NaGdIn2Br6 (C2) by r²SCAN+rVV10 → heat of formation -1.45 eV per atom
TlEuW2O8 (C2/c) by r2SCAN → magnitude of m_s(Eu) with SOC 5.92 μ_B, total spin moment (SOC included) 5.98 μB per formula unit
CsRbPdI4 (Pmmm) by r²SCAN+rVV10 → energy separation between the two highest valence bands 0.16 eV
CaLaCuS3 (Pnma) by r2SCAN → electron m* (∥ b) 0.68 mₑ, electron mass parallel to the c-axis 1.4 mₑ, electron m* (∥ a) 3.0 mₑ
RbAgHfF6 (P-31c) by HSE06 → theoretical smallest direct gap 5.37 eV, theoretical band gap with SOC 5.27 eV, theoretical direct band gap with SOC 5.27 eV
ScZr2Zn (I4/mmm) by r2SCAN → second-order elastic constant C11 143 GPa, second-order elastic constant C12 46.0 GPa, second-order elastic constant C13 71.3 GPa, second-order elastic constant C33 118 GPa, second-order elastic constant C44 64.0 GPa, second-order elastic constant C66 46.0 GPa
Sr2Ni3CuGe4 (P-4m2) by r2SCAN → per-atom electron population of the occupied Ge(4p) states 3.3, occupied Ge 4p band center relative to the Fermi level -2.94 eV
ZrCo4Ga (F-43m) by r2SCAN → bare Drude plasma energy 3.34 eV, lowest plasmon energy ħω_pl 15.80 eV, localised surface plasmon Q factor (−ε_1/ε_2) for 633 nm light 0.03, percentage of solar radiation absorbed by an opaque slab 39 %, visible light transmittance of a 10 nm film 16 %, ⟨ε_2^inter⟩ (800–2500 nm) 42
Hf3TiN2 (Amm2) by r2SCAN → ⟨ε_2^inter⟩ (800–2500 nm) 22
La2CoGaC (P4/mmm) by r2SCAN → heat of formation -0.35 eV per atom
La4Pd5Pt2 (P2/m) by r2SCAN → mean atomic volume 22.5 Å3/atom
BiSc2NbO8 (Cmmm) by r2SCAN → n-type DOS effective mass 0.67 mₑ, effective conduction band density of states (300 K) 1.4e+19 per cm³, ΔE to next CB 2.90 eV, effective hole mass 2.0 mₑ, m_dh* 1.9 mₑ, N_V (300 K) 6.6e+19 per cm³
Ca2Rh5InP2 (P4/mbm) by r2SCAN → d_NN(Rh–P) 2.33 angstrom, d_NN(Ca–P) 2.80 angstrom, d_NN(Rh–In) 2.85 angstrom
Ag5In2F12 (C2/m) by r²SCAN shifted to the HSE06 gap → n(0) 1.81, optical permittivity ε_opt 3.28, 589 nm refractive index 2.01, long-wavelength Δn 0.182, birefringence value (Δn) at λ = 589 nm 0.632, threshold energy for direct absorption of 1 per micrometer 1.73 eV
KMoF6 (Immm) by r²SCAN+U → magnetic moment at the Mo site 0.53 μ_B
SrAg2PdF6 (P21/c) by r²SCAN + SOC → r2SCAN E_g w/ SOC 1.48 eV